DFT results

Task: estimate the harmonic transition-state theory on rev-vdW-DF2 result for the decomposition of surface-bound Ir(CH₂CHCH₂)₃ to surface-bound Ir(CH₂CHCH₂)₂(CH₂CHCH) and H on Ir(111) with 7.4 coadsorbed O atoms per nm² (simulation cell of 1.61 nm² in the surface plane) (remark: this method missed its lab check on clean surfaces' barriers; the barrier may be too low, as DFT didn't follow the whole path; may be too fast, as any rise to the separated fragments isn't counted).
Answer: log10 kf(200 °C) in s⁻¹ 5.2, log10 kf(300 °C) in s⁻¹ 6.6 and log10 kf(400 °C) in s⁻¹ 7.6

Q: What does harmonic transition-state theory on rev-vdW-DF2 give for the reaction N2O* → NO* + N* on Rh(111) precovered with 3.0 PF3 per nm² (1.01 nm² cell) (remark: this method missed its lab check on clean surfaces' barriers; the saddle is mainly another motion than the bond's breaking)?
A: The log10 kf(200 °C) in s⁻¹ is 10.8, the log10 kf(300 °C) in s⁻¹ is 11.1, the log10 kf(400 °C) in s⁻¹ is 11.2, the log10 kb (s⁻¹ per site, unit coverages) at 300 °C is -4.5 and the log10 of the probability of reaction per impinging gas molecule at 300 °C, provided the layer does not block it is -0.2.

Task: estimate the harmonic transition-state theory on optB88-vdW//rev-vdW-DF2 result for the elementary step Mo(N(CH₃)₂)4* → Mo(CH₃NCH₂)(N(CH₃)₂)3* + H* on the Al-covered Mo(321) surface (5.4 Al atoms nm⁻²) (simulation cell of 1.67 nm² in the surface plane) (remark: the same calculation in rev-vdW-DF2 missed its lab check on clean surfaces' barriers; may be too fast, as any rise to the separated fragments isn't counted).
Answer: log10 kf(200 °C) in s⁻¹ 11.4, log10 kf(300 °C) in s⁻¹ 11.7, log10 kf(400 °C) in s⁻¹ 11.9 and log10 of the reaction probability per gas-surface collision at 300 °C 0.0